DFT results

| Compound | Symmetry | Case | Method | Remark | Result | measured |
|---|---|---|---|---|---|---|
| YCoAl2 | Cmcm | - | PET-OMat-S (machine-learned potential) | - | lowest optical phonon at the zone centre (negative if imaginary) 113.9 cm⁻¹ | - |
| Co2ZnGe2 | P-3m1 | on the lattice of Co2SiGe2 | DFT (r2SCAN) | - | lowest optical phonon at the zone centre (negative if imaginary) 147.3 cm⁻¹ | - |
| barium metastannate (BaSnO3) | C2/m | - | DFT-PBEsol | - | lowest optical phonon at the zone centre (negative if imaginary) 55.38 cm⁻¹; mean electronic relative permittivity 4.115; long-wavelength refractive index (mean over directions) 2.029 | BaSnO3 (Pm-3m): electronic permittivity 3.39 (single crystal, 298 K, melt-grown, ellipsometry); BaSnO3 (cubic perovskite, Pm-3m): refractive index 1.92 (single crystal, at 1800 nm) |
| SnSH2 | Cm | on the lattice of GeSH2 | rVV10 | doubtful | lowest optical phonon at the zone centre (negative if imaginary) 62.57 cm⁻¹ | - |
| Cu2HfP2 | P-3m1 | at 4 GPa | hybrid DFT (HSE06) | - | lowest optical phonon at the zone centre (negative if imaginary) 115.2 cm⁻¹ | - |
| Ba2TaSnO6 | P4/mmm | +1.5% uniaxial strain along [110] | DFT (r2SCAN) | - | lowest optical phonon at the zone centre (negative if imaginary) 36.82 cm⁻¹ | - |
| SrCuO6I | P312 | - | AM05 | doubtful | lowest optical phonon at the zone centre (negative if imaginary) 49.03 cm⁻¹ | - |
| HfZrCN | Pmn21 | - | DFT-PBEsol | - | lowest optical phonon at the zone centre (negative if imaginary) 45.19 cm⁻¹; electron-phonon coupling constant λ 0.428; electrons' mean free path at 300 K 7.498 nm | - |
| HfAu | P4/nmm | - | PET-OMat-S (machine-learned potential) | - | lowest optical phonon at the zone centre (negative if imaginary) 92.81 cm⁻¹ | - |
| CsPdO6Br | P312 | - | DFT (r2SCAN) | - | lowest optical phonon at the zone centre (negative if imaginary) 52.28 cm⁻¹ | - |
| MgAgZn2 | P4/mmm | - | DFT-PBEsol | - | lowest optical phonon at the zone centre (negative if imaginary) 101.6 cm⁻¹ | - |
| CdHg5Te6 | P3m1 | +1.6% uniaxial strain along [0001] | BEEF-vdW | - | lowest optical phonon at the zone centre (negative if imaginary) 13.60 cm⁻¹ | - |
| BaAuZn2 | R-3m | on the lattice of BaPdZn2 | DFT (r2SCAN) | - | lowest optical phonon at the zone centre (negative if imaginary) 33.54 cm⁻¹ | - |
| Mo2PtNi | Pmm2 | - | hybrid DFT (HSE06) | - | lowest optical phonon at the zone centre (negative if imaginary) 109.8 cm⁻¹ | - |
| Ga5N2PAs2 | R3m | - | DFT (r2SCAN) | - | lowest optical phonon at the zone centre (negative if imaginary) 52.95 cm⁻¹ | - |
| InGa5Sb6 | R3 | - | PET-OMAD-S (machine-learned potential) | - | lowest optical phonon at the zone centre (negative if imaginary) 36.51 cm⁻¹ | - |
| WRu3Al2 | P4/mmm | -2% biaxial strain in the (100) plane | DFT (r2SCAN) | - | lowest optical phonon at the zone centre (negative if imaginary) 111.4 cm⁻¹ | - |
| CuPd2Sn | Fm-3m | - | hybrid DFT (HSE06) | - | lowest optical phonon at the zone centre (negative if imaginary) 124.3 cm⁻¹ | - |
| RbTlCuAuI4 | C2 | +0.5% uniaxial strain along [100] | DFT (r2SCAN) | - | lowest optical phonon at the zone centre (negative if imaginary) 19.33 cm⁻¹ | - |
| BaSr3H4N4 | Imm2 | - | DFT-PBEsol | - | lowest optical phonon at the zone centre (negative if imaginary) 88.55 cm⁻¹ | - |
| CdHg3Se3Te | R3m | - | PET-MAD-S 1.6 (machine-learned potential) | - | lowest optical phonon at the zone centre (negative if imaginary) 12.57 cm⁻¹ | - |
| SnGeCO6 | P312 | - | SOGGA11 | - | lowest optical phonon at the zone centre (negative if imaginary) -471.8 cm⁻¹ | - |
| Pb4SnTe5 | R-3m | - | GFN1-xTB (tight binding) | - | lowest optical phonon at the zone centre (negative if imaginary) 41.39 cm⁻¹ | - |
| MoPt2-type WPt2 | - | at 8 GPa | EAM (force field) | - | lowest optical phonon at the zone centre (negative if imaginary) 76.47 cm⁻¹ | - |
| GaAl3BAs5 | R3m | -1.5% biaxial strain in the (0001) plane | DFT-PBEsol | - | lowest optical phonon at the zone centre (negative if imaginary) 46.74 cm⁻¹ | - |
| In5GaP4Sb2 | C222 | +1% uniaxial strain along [010] | hybrid DFT (HSE06) | - | lowest optical phonon at the zone centre (negative if imaginary) 49.20 cm⁻¹ | - |
| NaH2N | P-421m | -1.5% biaxial strain in the (001) plane | PBEsol+D3(BJ) | - | lowest optical phonon at the zone centre (negative if imaginary) 163.3 cm⁻¹ | - |
| Lu2C3N6 | R-3c | +1.6% uniaxial strain along [1-100] | DFT-PBEsol | - | lowest optical phonon at the zone centre (negative if imaginary) 52.66 cm⁻¹; mean electronic relative permittivity 3.932; long-wavelength refractive index (mean over directions) 1.983 | - |
| Sr2Fe2OSe2F2 | I4/mmm | at 8 GPa | DFT (r2SCAN) | - | lowest optical phonon at the zone centre (negative if imaginary) 95.81 cm⁻¹ | - |
| BaLu2Ag3 | P4/mmm | - | PET-OMat-S (machine-learned potential) | - | lowest optical phonon at the zone centre (negative if imaginary) 39.28 cm⁻¹ | - |
| BaPbLu4O8 | Amm2 | -3% biaxial strain in the (001) plane | DFT-PBEsol | - | lowest optical phonon at the zone centre (negative if imaginary) 32.26 cm⁻¹; mean electronic relative permittivity 5.090; long-wavelength refractive index (mean over directions) 2.256 | - |
| Ca2Bi3 | Immm | - | PET-OMat-S (machine-learned potential) | - | lowest optical phonon at the zone centre (negative if imaginary) 28.18 cm⁻¹ | - |